DFT results

amorphous SiO$_{2}$ with 4.1×10¹⁴ OH/cm², bis(tert-butylimido)bis(dimethylamido)molybdenum adsorbed on a full inhibitor layer of trimethoxy(propyl)silane (bound by Si(nPr)(OMe)3 + H* → SiC5H13O2* + CH4O; 2.8 per nm²), 1.45 nm² periodic slab model by r²SCAN+rVV10 (remark: not checked against measurements; one patch of a glass that a learned potential made; the slab has a lower form) -> adsorption energy for molecular (undissociated) adsorption, negative if favorable -0.82 eV
bare TiN(100), tricarbonyl(2,3-dimethylbutadiene)ruthenium adsorbed on a full inhibitor layer of bis(dimethylamino)dimethylsilane (bound by SiMe2(NMe2)2 → SiC4H12N* + C2H6N*; 1.1 per nm²), 1.78 nm² cell by r²SCAN+rVV10 (remark: not checked against measurements) -> adsorption energy for molecular (undissociated) adsorption, negative if favorable -1.07 eV
Cu$_{2}$O(100) with bridging OH at an areal density of 5.6/nm², standing in for copper's native oxide, dicarbonyl(cyclopentadienyl)cobalt adsorbed, 1.43 nm² periodic slab model by HSE06-D3(BJ)//r²SCAN+rVV10 (remark: not checked against measurements) -> adsorption energy for molecular (undissociated) adsorption, negative if favorable -0.86 eV
amorphous Si2N2O with 1.7 NH2, 3.4 OH and 3.4 NH per nm², GeH4 adsorbed, 1.18 nm² cell by rev-vdW-DF2//r²SCAN+rVV10 (remark: not checked against measurements; one patch of a glass that a learned potential made; the slab has a lower form) -> adsorption energy for molecular (undissociated) adsorption, negative if favorable -0.24 eV
amorphous Al$_{2}$O$_{3}$ with 7.2×10¹⁴ OH/cm², MoCl5 adsorbed on a full inhibitor layer of hexafluoroacetylacetone (enol) (bound by Hhfac + OH* → C5HO2F6* + H2O; 2.7 per nm²), less one molecule per cell,, 1.11 nm² periodic slab model by r²SCAN+rVV10 (remark: not checked against measurements; one patch of a glass that a learned potential made; the slab has a lower form) -> adsorption energy for molecular (undissociated) adsorption, negative if favorable -1.02 eV
amorphous HfO$_{2}$ with 6.7×10¹⁴ OH/cm², PCl3 adsorbed, 1.19 nm² periodic slab model by r²SCAN+rVV10 (remark: not checked against measurements; one patch of a glass that a learned potential made) -> adsorption energy for molecular (undissociated) adsorption, negative if favorable -0.79 eV
native cobalt oxide, modelled as wurtzite CoO(0001) with 5.7 bridging OH/nm², tetrakis(dimethylamido)hafnium adsorbed on a full inhibitor layer of aniline (bound by aniline + OH* → C6H6N* + H2O; 3.6 per nm²), less one molecule per cell,, 1.40 nm² periodic slab model by r²SCAN+rVV10 (remark: not checked against measurements; includes a rearrangement of the surface) -> adsorption energy for molecular (undissociated) adsorption, negative if favorable -1.02 eV
hydroxylated ($\bar{1}$11) surface of monoclinic ZrO$_{2}$, with 4.5 bridging OH groups per nm², HfCl4 adsorbed on a full inhibitor layer of acetylacetone (enol) (bound by Hacac + OH* → C5H7O2* + H2O; 3.0 per nm²), less one molecule per cell,, 1.33 nm² periodic slab model by rev-vdW-DF2//r²SCAN+rVV10 (remark: not checked against measurements; the reference layer relaxed to a lower form) -> adsorption energy for molecular (undissociated) adsorption, negative if favorable -1.65 eV